We ran optB88-vdW//rev-vdW-DF2 on Al(CH3)3 adsorbed on Al-terminated γ-TiAl(110) precovered with 3.7 CH3CH(CH3)O per nm² (1.37 nm² cell) (remark: the same calculation in rev-vdW-DF2 missed its lab check on clean surfaces; an adsorbed state may be short-lived; it may split as it lands; the search may have missed a lower arrangement of the layer) and found that its adsorption energy, with more negative values meaning stronger binding is -0.52 eV.

When one Kr atom in amorphous TiSi2O6 network (at one cell's lowest site, centred 3.21 Å from the nearest atom of the undisturbed glass, closest contact Kr to O 3.25 Å, at rest) is calculated with r2SCAN+rVV10 (remark: a learned potential made the glass), the Bader topological charge of Kr is 0.02 e, the largest shift in position of a host atom is 0.04 Å and the strain energy of the glass network is 0.00 eV.

When atomic H adsorbed on Al/Rh-terminated RhAl(110) precovered with 3.0 CH2CHCH2 per nm² (1.01 nm² cell) is calculated with r2SCAN+rVV10//rev-vdW-DF2 (remark: the same calculation in rev-vdW-DF2 missed its lab check on clean surfaces), the formation energy E_f with respect to gaseous H2 is -0.66 eV and the shift in adsorption energy vs. the clean surface (positive if weaker) is -0.06 eV.

When the point defect O_i in YAl3N4 [Cm, No. 8] (an ordered alloy) is calculated with DD-RSH-CAM, the distance between O and its nearest neighbor Al in the +2 charge state is 1.73 Å.

We ran ωB97X-V on the transition state of the gas-phase ligand exchange Mo((CH3)3CN)2(N(CH3)2)2 + AlH3 → MoH((CH3)3CN)2(N(CH3)2) + AlH2(N(CH3)2) (singlet path, step 2 of 2) and found that its magnitude of the imaginary vibrational frequency is 228 cm-1, its additional inter-reactant Mo–Al bond distance is 2.81 Å, its Mayer bond order (MBO) of the additional Mo–Al bond linking the reactants is 0.26, its additional inter-reactant N–Al bond distance is 2.56 Å, its Mayer bond order (MBO) of the additional N–Al bond linking the reactants is 0.20 and its Hirshfeld group charge Q of the atoms originating from the first reactant is 0.10 e.

We ran DFT (r2SCAN) on an O atom (bonded to 1 In, 1 Ga and 2 Zn; 3.16 Å from the defect) at an O vacancy holding one H (charge +1; as H on metal; the missing O was bonded to 2 In and 1 Ga; nearest metals In at 2.1 Å, In at 2.3 Å, Ga at 2.7 Å, Zn at 3.0 Å and Ga at 3.2 Å) in a-In–Ga–Zn–O with cation ratio In:Ga:Zn = 2:1:3 (remark: such values missed their lab check; a learned potential made the glass; includes a lasting rearrangement of the glass; the sign means little, as η is near 1) and found that its ¹⁷O QCC (C_Q) is 2.65 MHz and its η_Q is 0.95.

When one adsorbed Si atom on an Nb(100) substrate is calculated with RPBE (remark: not checked against measurements), the atomic adsorption energy with respect to the isolated atom (negative means binding) is -6.157 eV.

When the aqueous cleavage of the Si-O bond of SiH2(GeH3)-OH (a cluster model of SiGe) by OH⁻ (3 further explicit waters, etchant at 1 mol/L, associative path) is calculated with LC-ωPBE-D3(BJ)/SMD//B3LYP-D4 (remark: this method missed its lab check), the Gibbs free energy of the reactant complex relative to the separated reactants at 25 °C is -8.5 kJ/mol, the activation free energy from the separated reactants to the first transition state (Si–O bond formation) at 25 °C is 50.6 kJ/mol, the ΔG(separated reactants → intermediate adduct) at 25 °C is 20.0 kJ/mol, the relative Gibbs energy of TS2 (Si-O cleavage and H transfer, 25 °C, separated reactants = 0) is 44.4 kJ/mol and the Gibbs free energy of the product complex relative to the separated reactants at 25 °C is -9.3 kJ/mol.

We ran hybrid DFT (HSE06) on interstitial Ti in 2H-MoTe2 [P63/mmc] (remark: a lower state may be missing; a charge may not be stable; this method missed its lab check) and found that its most positive stable charge is 2 e and its lowest stable charge state q is -2 e.

We ran r2SCAN with half a core hole on an O atom (neighbours Zn at 1.89 Å (which has 4 O), Zn at 1.96 Å (4 O), Zn at 1.99 Å (4 O), Zn at 2.00 Å (4 O)) in amorphous gallium zinc oxide with an atomic Ga:Zn ratio of 1:5 (defect-free, quenched sample 1, 1 eV broadening, energy scale calibrated to ZnO's measured peak) (remark: not checked against measurements; a learned potential made the glass) and found that its O K-edge XAS peak cross-section (1st of 2 peaks) is 1.34 Mb and its O K-edge XAS peak cross-section (peak 2 of 2) is 0.58 Mb.

When initially bare GaN(10-10), after replacing 1.0 N per nm² by 3 Br each (0.99 nm² cell) is calculated with r2SCAN+rVV10 (remark: from a provisional projection), the avg. ICOHP (Ga–N back bonds, intact), before modification, surface Ga binding 1 added Br is -5.96 eV and the back-bond strength as mean ICOHP after modification, intact Ga–N bonds of surface Ga bonded to 1 added Br is -5.65 eV.

We ran RPBE//rev-vdW-DF2 on the reaction TaCl* → Ta* + Cl* on Al-terminated Al3Ta(110) precovered with 2.9 I per nm² (1.4 nm² cell) and found that its coverage-induced shift of the transition-state energy from its clean-surface value, both relative to the gas phase is -0.79 eV.